Simulation summary

| formula | case | method | remark | result |
|---|---|---|---|---|
| the aqueous oxidation of the Si-C bond of Si(OH)F2-CH3 (a cluster model of a low-k organosilicate) by peracetic acid | 3 further explicit waters, etchant at 1 mol/L, multistep oxidation | LC-ωPBE-D3(BJ)/SMD//B3LYP-D4 | this method missed its lab check; the change with temperature is unreliable | log10 of the Eyring rate per bond in s⁻¹ (80 °C, 1 mol/L of etchant) -11.8 |
| Si-N bond cleavage in SiH(OH)2-NHSiH3 (silicon nitride cluster model) by HO2⁻ in water, O-O bond of HO2⁻ retained | 3 additional explicit water molecules, 1 M etchant, associative mechanism | DLPNO-CCSD(T)/CBS//B3LYP-D4 plus ωB97M-V/SMD solvation | this method missed its lab check; the change with temperature is unreliable; ωB97M-V's Si-N barriers are far below those from measured etch rates | log10 of the Eyring rate per bond in s⁻¹ (80 °C, 1 mol/L of etchant) 7.5 |
| the aqueous cleavage of the Mo-O bond of MoO2(OH)-OMoO2OH (a cluster model of MoO3) by OH⁻ | 3 further explicit waters, etchant at 1 mol/L, hydrolysis | ωB97M-V/C-PCM//B3LYP-D4 | this method missed its lab check; the change with temperature is unreliable; the metal has fewer neighbors than in many solids, so may react far more easily than its film; the metal may hold too few waters; ωB97M-V's barriers on metals are below measured ones; forms with a further bridge, which can be much lower, were left out | log10 of the Eyring rate per bond in s⁻¹ (80 °C, 1 mol/L of etchant) 7.0 |
| reaction of H2SO4 with In(OH)2(H2O)–OIn(OH)2(H2O) (model compound for In2O3) that cleaves the In–O linkage in aqueous solution | 3 additional explicit water molecules, 1 M preassociated etchant, incoming ligand binds to the metal first | ωB97M-V/C-PCM//B3LYP-D4 | this method missed its lab check; the change with temperature is unreliable; the metal has fewer neighbors than in many solids, so may react far more easily than its film; the metal may hold too few waters; ωB97M-V's barriers on metals are below measured ones; forms with a further bridge, which can be much lower, were left out | log10 of the Eyring rate per bond in s⁻¹ (80 °C, 1 mol/L of preassociated etchant) 5.3; log10 of the Eyring rate per bond in s⁻¹ (160 °C, 1 mol/L of preassociated etchant) 6.7 |
| rupture of the Si–N linkage upon OH⁻ attack on Si(NH2)3–NH2 (a molecular model of silicon nitride) in aqueous media | 1 further explicit water, etchant at 1 mol/L, associative path | DLPNO-CCSD(T)/CBS//B3LYP-D4 plus ωB97M-V/SMD solvation | this method missed its lab check; the change with temperature is unreliable; with so few waters the barrier may be far off; ωB97M-V's Si-N barriers are far below those from measured etch rates | log10 of the Eyring rate per bond in s⁻¹ (80 °C, 1 mol/L of etchant) 2.3 |
| oxidation of the Si-Si bond in the silicon cluster model SiH2F-SiH3 by aqueous H2O2/NH3 | microsolvated by 3 additional waters, 1 M etchant with its components preassociated, oxidation via a stepwise route | LC-ωPBE-D3(BJ)/SMD//B3LYP-D4 | this method missed its lab check; the change with temperature is unreliable | log10 of the Eyring rate per bond in s⁻¹ (80 °C, 1 mol/L of preassociated etchant) 3.7 |
| aqueous Nb–N bond cleavage by H2O2 (O–O bond intact) in the NbO(OH)2-NHNbO(OH)2 cluster model of an oxidized niobium nitride surface | 3 additional explicit H₂O, etchant at 1 mol L⁻¹, path starting with binding of the new group at the metal center | PBE0-D3(BJ)/SMD//B3LYP-D4 | this method missed its lab check; the change with temperature is unreliable; the metal has fewer neighbors than in many solids, so may react far more easily than its film; the metal may hold too few waters; ωB97M-V's barriers on metals are below measured ones; forms with a further bridge, which can be much lower, were left out | log10 of the Eyring rate per bond in s⁻¹ (80 °C, 1 mol/L of etchant) 11.8 |
| reaction of HCl with Al(OH)2(H2O)–NHAl(OH)2(H2O) (model compound for AlN) that cleaves the Al–N linkage in aqueous solution | adduct-free direct pathway, 1 M etchant as a preformed complex, 3 added explicit waters | ωB97M-V/C-PCM//B3LYP-D4 | this method missed its lab check; the change with temperature is unreliable; the metal has fewer neighbors than in many solids, so may react far more easily than its film; the metal may hold too few waters; ωB97M-V's barriers on metals are below measured ones; forms with a further bridge, which can be much lower, were left out | log10 of the Eyring rate per bond in s⁻¹ (80 °C, 1 mol/L of preassociated etchant) 4.8 |
| the aqueous cleavage of the Si-O bond of Si(OSiH3)F2-OSiH3 (a cluster model of SiO2) by F⁻ | no further explicit waters, etchant at 1 mol/L, associative path | PBE0-D3(BJ)/SMD//B3LYP-D4 | this method missed its lab check; the change with temperature is unreliable; rough, as its top isn't a saddle; with so few waters the barrier may be far off | log10 of the Eyring rate per bond in s⁻¹ (80 °C, 1 mol/L of etchant) -4.2 |
| aqueous-phase Si–H hydrolysis by H2O in the Si(SiH3)3-H cluster model of Si | 2 additional explicit water molecules, pure water, direct pathway without an adduct | PBE0-D3(BJ)/SMD//B3LYP-D4 | this method missed its lab check; the change with temperature is unreliable | log10 of the Eyring rate per bond in s⁻¹ (80 °C, in pure water) -9.6; log10 of the Eyring rate per bond in s⁻¹ (160 °C, in pure water) -7.1 |
| aqueous cleavage of the In-O bond of In(OH)2(H2O)-OZn(OH)(H2O)2 (a cluster model of an oxide of In, Ga, Zn or Sn, such as IGZO or ITO) by F⁻ | 3 additional explicit H₂O, etchant at 1 mol L⁻¹, path starting with binding of the new group at the metal center | ωB97M-V/SMD//B3LYP-D4 | this method missed its lab check; the metal has fewer neighbors than in many solids, so may react far more easily than its film; the metal may hold too few waters; ωB97M-V's barriers on metals are below measured ones; forms with a further bridge, which can be much lower, were left out | log10 of the Eyring rate per bond in s⁻¹ (25 °C, 1 mol/L of etchant) 6.6 |
| the aqueous oxidation of the Ge-Ge bond of GeH(SiH3)2-GeH3 (a cluster model of SiGe) by peracetic acid | 3 further explicit waters, etchant at 1 mol/L, one-step oxidation | ωB97M-V/SMD//B3LYP-D4 | this method missed its lab check; the change with temperature is unreliable; B3LYP-D4 and ωB97M-V disagree, so the saddle may be misplaced; probably too high, as this functional overestimates saddles with a long O-O bond; ωB97M-V's barriers for Ge and SiGe are far above those from measured etch rates | log10 of the Eyring rate per bond in s⁻¹ (80 °C, 1 mol/L of etchant) -10.8 |